[r2SCAN+rVV10] a-SiO2 surface with an areal OH density of 4.1 × 10¹⁴ cm⁻², reaction O-H* + O-Y(MeCp)2* → (O)2Y(MeCp)* + MeCpH (later ligand exchange; following O-H* + Y(MeCp)3 → O-Y(MeCp)2* + MeCpH; the grafted Y is bonded to one O and one OH of the surface), 1.45 nm² supercell (remark: one patch of a glass that a learned potential made): highest occupied level of the slab (before the step, relative to vacuum) = -5.73 eV, lowest unoccupied level of the slab (before the step, relative to vacuum) = -1.91 eV, change in the cell's outward dipole (at the transition state, from the surface before the step) = 0.36 e Å, Hirshfeld charge of the reacting Y atom (at the transition state) = 0.77 e
[ωB97M-V//r2SCAN+rVV10] β-ZrF4 (100) facet, ligand transfer F* + SiCl3(CH3) → Cl* + SiFCl2(CH3), which hands Cl to a top Zr atom (originally bonded to 6 F), 1.54 nm² surface cell (remark: r2SCAN+rVV10 missed its lab check on barriers): activation barrier (from the adsorbed state) = 0.90 eV, transition-state energy (relative to the separated reactants) = 0.17 eV, reverse barrier (from the adsorbed products) = 0.97 eV, overall barrier (largest rise from any state to a later one, desorption included) = 0.90 eV
[rev-vdW-DF2 with HSE06 band edges] silicon carbodiimide nitride (Si2CN4) (Aea2, No. 41), Co substitutional on C (Co(C)), using elemental reference phases for the atomic chemical potentials (remark: not converged with the cell's size; not checked against measurements): formation energy with Fermi level in mid gap = 4.48 eV, most stable charge with Fermi level in mid gap = 0.00 e
[RPBE//rev-vdW-DF2] adsorbed SiCl4 on the Ni-terminated δ-phase Ni2Si(100) slab (lattice parameters b < a < c) with a preadsorbed Si coverage of 15.3 nm⁻², surface cell area 1.05 nm² (remark: the same calculation in rev-vdW-DF2 missed its lab check on clean surfaces; it binds differently on the clean surface): change in adsorption energy from the clean surface (positive if weaker) = 0.19 eV
[rev-vdW-DF2] MoOF4 adsorbed on Mo(110) with an Si precoverage of 10.7 nm⁻², surface cell area 1.12 nm² (remark: this method missed its lab check on clean surfaces; it may split as it lands; it binds differently on the clean surface): change in adsorption energy from the clean surface (positive if weaker) = 2.79 eV
[ωB97M-V/C-PCM//B3LYP-D4] OH⁻-induced Si-O bond cleavage of the Si(CH2OH)(OH)2-OSiH3 cluster (low-k film or silane monolayer model) in aqueous solution, 3 additional explicit H₂O, etchant at 1 mol L⁻¹, associative reaction path (remark: this method missed its lab check; the change with temperature is unreliable): log10 of the Eyring rate per bond in s⁻¹ (80 °C, 1 mol/L of etchant) = 5.7
[HSE06 on r2SCAN geometries] Si3Ge (P-4m2) with Cd on 6.25% of the Ge sites (7.5×10²⁰ cm⁻³), ordered alloy, periodic array of neutral dopants, at the undoped r2SCAN lattice, no spin-orbit coupling (remark: not checked against measurements; its carriers are neither clearly free nor bound; the valence band edge is ill-defined): calculated mean energy of the majority-spin impurity band in the gap (above the valence band edge) = 0.17 eV, calculated bottom of the majority-spin impurity band in the gap (above the valence band edge) = -0.01 eV, calculated top of the majority-spin impurity band in the gap (above the valence band edge) = 0.33 eV, filling of the majority-spin impurity band in the gap = 49 %, share on Cd of the majority-spin impurity band in the gap = 12 %, share on Cd's neighbors of the majority-spin impurity band in the gap = 22 %
[HSE] theta-aluminum(III) oxide, F substitutional on O (F(O)), oxygen site having 3 aluminum neighbours, mean distance 1.79 Å, excess of spin-up over spin-down worth 0 μB at charge +1 and 1 μB at charge 0, charge +1 relaxed to a metastable form (remark: one charge is never the lowest (negative U); from an extrapolated curve; such barriers missed their lab check, and real ones can be far lower): classical capture barrier from the configuration-coordinate curves (electron capture at charge +1) = 0.35 eV, Marcus capture barrier (electron capture at charge +1) = 0.36 eV, Marcus capture barrier (hole capture at charge 0) = 1.15 eV
[ωB97M-V/SMD//B3LYP-D4] HCl-induced splitting of Ti(OH)3-OTi(OH)3 (TiO2 model cluster) at its Ti–O bond under aqueous conditions, microsolvated by 3 additional H2O, c(preassociated etchant) = 1 mol/L, entering ligand first adds to the metal center (remark: this method missed its lab check; the metal has fewer neighbors than in many solids, so may react far more easily than its film; the metal may hold too few waters; ωB97M-V's barriers on metals are below measured ones; forms with a further bridge, which can be much lower, were left out): continuum solvation part of the Gibbs energy barrier at 25 °C = -10.4 kJ/mol, zero-point part of the Gibbs energy barrier at 25 °C = 5.4 kJ/mol, thermal enthalpy part of the Gibbs energy barrier at 25 °C = -1.7 kJ/mol, entropic (-TΔS) part of the Gibbs energy barrier at 25 °C = 5.1 kJ/mol
[r2SCAN+rVV10//rev-vdW-DF2] reaction Ni(acac)* → Ni(CH3C(O)CHC(CH2)O)* + H* on Al-terminated NiAl(100), acac: acetylacetonate (remark: this method puts whole depositions too far uphill): reaction energy (each species adsorbed separately) = -0.94 eV
[r²SCAN] amorphous Ga-Zn oxide (Ga:Zn = 1:1), O atom (bonded to 2 Ga and 1 Zn; 3.58 Å from the defect) at an O vacancy (charge 0; the missing O was bonded to 1 Ga and 3 Zn; nearest metals Zn at 1.6 Å, Zn at 1.6 Å, Zn at 1.9 Å, Ga at 2.2 Å and Ga at 3.2 Å) (remark: not checked against measurements; a learned potential made the glass; with the core hole its sign may differ): initial-state O 1s binding-energy shift (relative to its element's mean in the defect-free film) = 0.14 eV, initial-state O 1s binding-energy shift (relative to the same atom without the defect) = -0.10 eV
[PBEsol ΔSCF on r2SCAN+rVV10 geometries] Si(100)-(2×1), with one OH and one H on each dimer, and every OH on the same side of the row, F atom (in F2Si; bonded to Si; one of 2 alike) of reacted SiF2 (turned into F2HOSi (with OH from the slab, on Si)), coverage 0.85 per nm² (remark: its lab check passed, but had no case like this; the surface is metastable, as it has a lower form; other products may be lower): core-level F 1s binding energy (from the vacuum level of the adsorbate-free surface, calibrated to one measured line) = 690.66 eV
[r²SCAN] ZnSe (F-43m) with N on 3.12% of the Se sites (6.9×10²⁰ cm⁻³), periodic array of neutral dopants, at the undoped r2SCAN lattice (remark: not checked against measurements): change from spin-orbit coupling in the Fermi level's depth in the band (undoped host with as many holes in rigid bands) = 0.086 eV
[r2SCAN+rVV10] Bi monomer on Cu(100) (remark: this method missed its lab check on metal adatoms): adsorption energy from the free atom (negative if bound) = -3.382 eV
[HSE] m-hafnium(IV) oxide, S-F pair (S(O)–F(i)), charge 0, spin 1/2, on the O site with 3 Hf at a mean 2.08 Å, about C1 symmetry, nucleus: O with 3 Hf at 2.06 to 2.12 Å, 2.48 Å from the atom with the most spin (remark: this charge is never the stable one): isotropic ¹⁷O hyperfine coupling a = -31.8 MHz, axial ¹⁷O hyperfine coupling b (A∥ = a + 2b) = -17.0 MHz, quadrupole coupling eQVzz/h of ¹⁷O = -1.29 MHz, field-gradient asymmetry η = 0.22, net spin on the atom (in its Voronoi cell) = 0.103 electrons, net s spin on the atom (in its PAW sphere) = 0.004 electrons
[r2SCAN on r2SCAN+rVV10 geometries] 2H-WS2 (P63/mmc) with Sn on 4.17% of the W sites (7.7×10²⁰ cm⁻³), bulk layered crystal, periodic array of neutral dopants, at the undoped r2SCAN+rVV10 lattice, no spin-orbit coupling (remark: not checked against measurements; its carriers are neither clearly free nor bound): shift of the conduction band edge on doping (aligned at the host's cores) = 0.031 eV, spectral weight kept by the conduction band edge = 90 %, share of the conduction band edge on Sn = 2.3 %
[HSE06 on r2SCAN geometries] added W atom in a-Ta3N5, averaged over cells with only the lowest-energy site of each counted (remark: not checked against measurements; a learned potential made the glass; charge or spin leaves the guest in some cells; an electronic state is unsure): transition level above valence band (+4/+2) = 1.70 eV
[RPBE on rescaled r2SCAN geometries] iridium (Ir) (Fm-3m, No. 225), isolated 3.11 nm thick (111) slab, 14 atomic layers thick, top surface covered by an ordered nitrogen overlayer at 7.8 atoms nm⁻², T = 300 K, current ∥ [10-1] (remark: not checked against measurements): ballistic conductance per width = 58.7 G₀/nm, ballistic conductance per cross-sectional area = 1.45 ×10¹⁵ S/m², ratio to the bulk's ballistic conductance per area = 0.726, ratio to the bulk's conductivity (at the same constant relaxation time) = 0.528, ratio to the clean film's ballistic conductance (along the same crystal direction) = 0.841
[harmonic transition-state theory on rev-vdW-DF2] dissociation of Ta(NH2)I5* into Ta(NH)I5* and H* on N-terminated ε-TaN(10-11) (remark: this method missed its lab check on barriers; a pose with a barely broken bond is lower; only an estimate, as no saddle converged): log10 of the backward rate constant in s⁻¹ (300 °C, per site at unit coverages) = 4.3
[r2SCAN+rVV10 on rev-vdW-DF2 geometries] bare m-ZrO2(001) surface, ordered monolayer of the sulfonic acid C10H5F17O3S (R-SO3H → RSO3* + H*, R = 1H,1H,2H,2H-perfluorodecyl, H* on a surface anion), grafting density 3.73 molecules/nm², 1 per simulation cell (remark: this kind of calculation missed its lab check; such changes were mostly too negative; the surface may rebuild to a lower form): change in work function on coating (the step in the vacuum level, with no band bending) = 0.82 eV
[rev-vdW-DF2] inward diffusion of O at the Ru(0001) surface, the most weakly bound atom of an adsorbed layer of 10.5 O atoms/nm² (6 per cell), with the others left on the surface, from its most stable site up to 2.15 Å deep to that 2.15 to 4.3 Å deep (remark: not checked against measurements): overall barrier (without zero-point energy) = 2.10 eV, zero-point correction to the barrier = -0.03 eV, rate prefactor (300 °C) = 8.5e+12 s⁻¹
[ωB97X-D3(BJ)] gas-phase protolysis transition state [HfI4···(CH3)2NNH2]‡ leading to Hf(CH3N(CH3)NH)I3 + HI, step 1 of 2 on the singlet surface: Hf-I distance (bond that the reaction breaks) = 4.27 Å, Hf-I Mayer bond order (bond that the reaction breaks) = 0.12, H-N distance (bond that the reaction breaks) = 1.09 Å, H-N Mayer bond order (bond that the reaction breaks) = 0.74, Hf-N distance (bond that the reaction forms) = 2.21 Å, Hf-N Mayer bond order (bond that the reaction forms) = 1.07
[r²SCAN] 4H-SiC (P63mc), Ga on Si's site next to Mg on Si's site, in its lowest form at each charge (remark: the pair may not be bound; not checked against measurements): relaxation volume (charge -2, Fermi level at the valence band top) = 12.2 Å³, relaxation volume (charge -2, Fermi level at the conduction band bottom) = 11.5 Å³, slope of the formation energy with tensile biaxial strain in the (001) plane (charge -2, Fermi level at the valence band top) = -321 meV/%, slope of the formation energy with tensile strain under uniaxial stress along [100] (charge -2, Fermi level at the valence band top, minimum over orientations) = -133 meV/%, slope of the formation energy with tensile strain under uniaxial stress along [100] (charge -2, Fermi level at the valence band top, maximum over orientations) = -126 meV/%
[r2SCAN on HSE06 geometries] wurtzite aluminium nitride, Si-N pair (Si(Al)–N(i)), charge +1, spin 1/2, about Cs symmetry, nucleus: Al with 4 N at 1.86 to 1.88 Å, 2.9 Å from the atom with the most spin: quadrupole coupling eQVzz/h of ²⁷Al = 6.65 MHz, net spin on the atom (in its Voronoi cell) = -0.001 electrons